DFT results

formula & space group & case & theory & remark & result \\
\hline
Cu5Pt6As & Immm & - & DFT (PBEsol) & - & cell volume per atom 13.5 A^3/atom \\
AuCs5As2(11-20) surface & R-3m & d_slab = 9.2 Å & HSE12 & - & electron affinity 1.66 eV \\
PdCaO3 & P6322 & - & hybrid DFT (HSE06) & - & computed energy gap 3.54 eV \\
NiRhSi2 & P4mm & Co_Ni center, 12.5% Co-doped & DFT (r2SCAN) & - & density of electronic states g(E) within roughly 0.4 eV on either side of the Fermi level 0.419 states/eV per atom \\
TiV2Cr & P4/mmm & (110) surface, 8.3 Å film & mBEEF & - & density of electronic states g(E) within roughly 0.2 eV on either side of the Fermi level 1.026 states/eV per atom \\
HfSSe & - & 2D sheet & hybrid DFT (HSE06) & - & ionization potential 6.42 eV \\
CrBa3N3(0001) surface & P63/m & d_slab = 5.4 Å & hybrid DFT (HSE06) & - & computed energy gap 0.41 eV \\
GaAlO3 & P61 & - & DFT (r2SCAN) & - & optical transition energy (median) 11.74 eV \\
NbZr4HfN6 & P3m1 & S_N center (site 5 of 6), sublattice concentration 1/18 & DFT (PBEsol) & - & energy of substitution 1.97 eV \\
ZnCd2O3 & Imm2 & - & BEEF-vdW & - & computed occupied-unoccupied gap 0.000 eV \\
Ni3Pd(10-10) surface & R-3m & d_slab = 5.9 Å & DFT (PBEsol) & - & ⟨dNN⟩ 2.411 Å; slab thickness d between the centres of the outermost atoms 5.228 Å; shortest interatomic distance 2.359 Å \\
CuRh3Mg4(100) surface & I4/mmm & d_slab = 6.6 Å & DFT (r2SCAN) & - & vacuum work function 4.32 eV \\
SrCuGe & I41md & (110) surface, 6.1 Å film & DFT (r2SCAN) & - & vacuum work function 3.43 eV \\
MgC2 & P42/mnm & Ir substituting for Mg, 1 in 16 & DFT (r2SCAN) & - & energy of substitution 2.69 eV \\
SnVMo2S8 & Imm2 & - & DFT (r2SCAN) & doubtful: it includes the strain energy of another functional's geometry & ΔHf -0.71 eV atom⁻¹ \\
Cu2BaP2(100) surface & P4/nmm & d_slab = 6.3 Å & vdW-DF-cx & - & vacuum work function 3.48 eV \\
AlNiTi2(100) surface & I4/mmm & d_slab = 8.2 Å & hybrid DFT (HSE06) & doubtful: it includes the strain energy of another functional's geometry & surface energy 1.90 J/m^2 \\
MnUO4 & Imma & Mn_U^0 center, supercell size: 24 atoms & TASK & - & net spin magnetisation per cell 21 μB; maximum spin magnetic moment on a single atom 4.066 μB \\
Ga11Ti5 & P4mm & - & DFT (PBEsol) & - & density of electronic states g(E) within roughly 0.4 eV on either side of the Fermi level 0.407 states/eV per atom \\
FeCd4OSe4(100) surface & I-4 & d_slab = 13.6 Å & r2SCAN+rVV10 & - & density of electronic states g(E) within roughly 0.2 eV on either side of the Fermi level 0.168 states/eV per atom; near-EF spin polarization -93.90 %; maximum spin magnetic moment on a single atom 3.423 μB \\
MoV(110) surface & Fd-3m & d_slab = 17.2 Å & DFT (r2SCAN) & - & density of electronic states g(E) within roughly 0.2 eV on either side of the Fermi level 0.909 states/eV per atom \\
NbRu3Ni2Al4 & Amm2 & - & DFT (r2SCAN) & - & unit cell dimension a 3.078 Å; b-axis lattice constant 4.182 Å; lattice parameter c 20.66 Å \\
Al6CuNiPt2 & P3m1 & Pt_i^0 center, 30-atom simulation cell, with respect to the elemental phases & DFT (r2SCAN) & - & ΔEf -1.75 eV \\
Zr2AuAg & P4/mmm & neutral Zr vacancy, 32-atom cell, from the pure elements & hybrid DFT (HSE06) & doubtful: it includes the strain energy of another functional's geometry & ΔEf 1.65 eV \\